First-principles data

According to DFT (r2SCAN), Pd5Ni2La4 [#10] has a reflectance (450 nm) of 47 %, a reflectance (550 nm) of 47 %, a reflectance (633 nm) of 49 % and a reflectance (650 nm) of 49 %.

According to DFT (r2SCAN), Cu2Ir2Y3Si4 [#71] has a reflectance (450 nm) of 38 %, a reflectance (550 nm) of 44 %, a reflectance (633 nm) of 48 % and a reflectance (650 nm) of 48 %.

At the DFT (r2SCAN) level, Zn3CaSr2 [#123] shows a reflectance (450 nm) of 61 %, a reflectance (550 nm) of 60 %, a reflectance (633 nm) of 59 % and a reflectance (650 nm) of 59 %.

At the DFT (r2SCAN) level, PtRhY2 [#38] shows a reflectance (450 nm) of 55 %, a reflectance (550 nm) of 54 %, a reflectance (633 nm) of 56 % and a reflectance (650 nm) of 56 %.

At the DFT (r2SCAN) level, AlZnAg2S4 [#82] shows a reflectance (450 nm) of 14 %, a reflectance (550 nm) of 10 %, a reflectance (633 nm) of 10 % and a reflectance (650 nm) of 10 %.

According to DFT (r2SCAN), MnNi2Pd [P4/mmm] has a reflectance (450 nm) of 59 %, a reflectance (550 nm) of 60 %, a reflectance (633 nm) of 55 % and a reflectance (650 nm) of 53 %.

According to r²SCAN+rVV10, EuOBr [P4/nmm] has a reflectance (450 nm) of 12 %, a reflectance (550 nm) of 12 %, a reflectance (633 nm) of 12 % and a reflectance (650 nm) of 11 %.

At the DFT (r2SCAN) level, Al3RhNi2 [#123] shows a reflectance (450 nm) of 40 %, a reflectance (550 nm) of 41 %, a reflectance (633 nm) of 49 % and a reflectance (650 nm) of 52 %.

According to DFT (r2SCAN), SrHfRh [P4/nmm] has a reflectance (450 nm) of 45 %, a reflectance (550 nm) of 45 %, a reflectance (633 nm) of 51 % and a reflectance (650 nm) of 51 %.

At the DFT (r2SCAN) level, Ir2TaZrSr [#119] shows a reflectance (450 nm) of 43 %, a reflectance (550 nm) of 38 %, a reflectance (633 nm) of 43 % and a reflectance (650 nm) of 44 %.

According to r²SCAN+rVV10, Sn4SbAsSe2 [P2/m] has a reflectance (450 nm) of 68 %, a reflectance (550 nm) of 69 %, a reflectance (633 nm) of 72 % and a reflectance (650 nm) of 73 %.

At the r²SCAN+U level, TiCoSr2O6 [#123] shows a reflectance (450 nm) of 15 %, a reflectance (550 nm) of 29 %, a reflectance (633 nm) of 33 % and a reflectance (650 nm) of 33 %.

According to DFT (r2SCAN), Pd4Sc3Y2Si6 [#71] has a reflectance (450 nm) of 47 %, a reflectance (550 nm) of 48 %, a reflectance (633 nm) of 48 % and a reflectance (650 nm) of 48 %.

At the DFT (r2SCAN) level, PtRhRu [#59] shows a reflectance (450 nm) of 76 %, a reflectance (550 nm) of 79 %, a reflectance (633 nm) of 80 % and a reflectance (650 nm) of 80 %.

At the DFT (r2SCAN) level, Ir2Rh3Nb3 [#47] shows a reflectance (450 nm) of 63 %, a reflectance (550 nm) of 62 %, a reflectance (633 nm) of 62 % and a reflectance (650 nm) of 62 %.

At the DFT (r2SCAN) level, In4Au3AgBa2 [#115] shows a reflectance (450 nm) of 60 %, a reflectance (550 nm) of 66 %, a reflectance (633 nm) of 69 % and a reflectance (650 nm) of 69 %.

At the DFT (r2SCAN) level, Sn4Au3Ba [#123] shows a reflectance (450 nm) of 57 %, a reflectance (550 nm) of 59 %, a reflectance (633 nm) of 63 % and a reflectance (650 nm) of 63 %.

According to DFT (r2SCAN), AlNiY [#57] has a reflectance (450 nm) of 45 %, a reflectance (550 nm) of 52 %, a reflectance (633 nm) of 55 % and a reflectance (650 nm) of 55 %.

At the DFT (r2SCAN) level, AlPtTi2 [#71] shows a reflectance (450 nm) of 51 %, a reflectance (550 nm) of 52 %, a reflectance (633 nm) of 50 % and a reflectance (650 nm) of 50 %.

At the DFT (r2SCAN) level, CuAg2SbS4 [#121] shows a reflectance (450 nm) of 26 %, a reflectance (550 nm) of 20 %, a reflectance (633 nm) of 18 % and a reflectance (650 nm) of 18 %.

At the DFT (r2SCAN) level, Sn2ZrHf3C2 [#156] shows a reflectance (450 nm) of 49 %, a reflectance (550 nm) of 47 %, a reflectance (633 nm) of 47 % and a reflectance (650 nm) of 48 %.

At the DFT (r2SCAN) level, PbMgNa2 [#194] shows a reflectance (450 nm) of 47 %, a reflectance (550 nm) of 56 %, a reflectance (633 nm) of 54 % and a reflectance (650 nm) of 53 %.

According to DFT (r2SCAN), AgFeCa2N [#123] has a reflectance (450 nm) of 52 %, a reflectance (550 nm) of 54 %, a reflectance (633 nm) of 45 % and a reflectance (650 nm) of 43 %.

At the DFT (r2SCAN) level, InAg2 [#139] shows a reflectance (450 nm) of 68 %, a reflectance (550 nm) of 68 %, a reflectance (633 nm) of 70 % and a reflectance (650 nm) of 71 %.

At the DFT (r2SCAN) level, Cu2CaP2 [#139] shows a reflectance (450 nm) of 42 %, a reflectance (550 nm) of 46 %, a reflectance (633 nm) of 44 % and a reflectance (650 nm) of 44 %.

According to DFT (r2SCAN), Heusler LiAg2In [Fm-3m] has a reflectance (450 nm) of 32 %, a reflectance (550 nm) of 74 %, a reflectance (633 nm) of 91 % and a reflectance (650 nm) of 92 %.

According to DFT (r2SCAN), AuPd6Ba2Si [#12] has a reflectance (450 nm) of 51 %, a reflectance (550 nm) of 51 %, a reflectance (633 nm) of 51 % and a reflectance (650 nm) of 52 %.

According to DFT (r2SCAN), PtPd2Mg [#225] has a reflectance (450 nm) of 55 %, a reflectance (550 nm) of 61 %, a reflectance (633 nm) of 54 % and a reflectance (650 nm) of 54 %.

According to DFT (r2SCAN), OsHfSi [#189] has a reflectance (450 nm) of 51 %, a reflectance (550 nm) of 45 %, a reflectance (633 nm) of 39 % and a reflectance (650 nm) of 40 %.

According to r²SCAN+rVV10, Mn2LaBaSe5 [#123] has a reflectance (450 nm) of 33 %, a reflectance (550 nm) of 29 %, a reflectance (633 nm) of 26 % and a reflectance (650 nm) of 25 %.

According to DFT (r2SCAN), Sc2Y [#63] has a reflectance (450 nm) of 57 %, a reflectance (550 nm) of 54 %, a reflectance (633 nm) of 55 % and a reflectance (650 nm) of 54 %.

At the DFT (r2SCAN) level, CaSr2Si2 [#71] shows a reflectance (450 nm) of 45 %, a reflectance (550 nm) of 50 %, a reflectance (633 nm) of 48 % and a reflectance (650 nm) of 47 %.